Bi8Ca3Pd4 (Pbam); r2SCAN+rVV10; average volume of calcium atoms by Bader partitioning 14.5 Å3; average volume of palladium atoms by Bader partitioning 21.9 Å3; average volume of bismuth atoms by Bader partitioning 31.8 Å3
FeNiTi2 (P4/mmm); r²SCAN; average volume of titanium atoms by Bader partitioning 10.0 Å3; average volume of iron atoms by Bader partitioning 16.6 Å3; average volume of nickel atoms by Bader partitioning 16.7 Å3